ScRh5 (Cmmm); r²SCAN; V/N: 14 Å³ per atom
CdMgO<sub>3</sub>Zn (P3m1, No. 156), -1.5% biaxial strain in the (0001) plane; PET-MAD-S 1.6 (machine-learned potential); V/N: 13 Å³ per atom
CuRu<sub>2</sub> (I4/mmm, No. 139); MACE-MPA-0 (machine-learned potential); V/N: 13 Å³ per atom
S<sub>8</sub>Sn<sub>3</sub>Zr (R-3m, No. 166); GAM; V/N: 25 Å³ per atom
Ba<sub>3</sub>Na<sub>3</sub>P<sub>2</sub>Sb (P-62m, No. 189); PBEsol; V/N: 29 Å³ per atom
BaYZn4 (Immm); HSE06 (remark: doubtful: it relaxed to a cell whose proportions differ from the given one's by over 8%); V/N: 24 Å³ per atom
BrCl<sub>3</sub>KNa<sub>2</sub>Tl (Pm, No. 6); SevenNet-0 (machine-learned potential); V/N: 29 Å³ per atom
CaGaSr (P4/nmm, No. 129); r2SCAN+D3(BJ); V/N: 33 Å³ per atom
BiIn<sub>5</sub>Sb<sub>2</sub>SnTe (P1, No. 1); BEEF-vdW; V/N: 39 Å³ per atom
LiRhSnZr (F-43m, No. 216), -0.75% biaxial strain in the (001) plane; LDA; V/N: 16 Å³ per atom
CoGaLa<sub>2</sub>Sb (P4/mmm, No. 123); r²SCAN; V/N: 26 Å³ per atom
NbSi<sub>6</sub>W<sub>2</sub> (C222, No. 21); r²SCAN; V/N: 14 Å³ per atom